Simulation summary

Calculations on an In atom (with a share of the trapped electrons; neighbours O at 2.20, 2.21 and 2.22 Å; nearest metal In at 2.81 Å; 2.24 Å from the defect) at an O vacancy (charge 0; the missing O was bonded to 3 In and 1 Ga; nearest metals In at 2.0 Å, Ga at 2.0 Å, In at 2.2 Å, In at 2.5 Å and Zn at 3.5 Å) in low-density non-crystalline InGaZnO4 (mass density 4.75 g/cm³) with r2SCAN (remark: not checked against measurements; a learned potential made the glass; with the core hole its sign may differ) yield a ΔEB(In 1s, initial state) with respect to the pristine-film In average of 0.84 eV and a defect-induced initial-state shift in the In 1s binding energy of the same atom of 0.33 eV.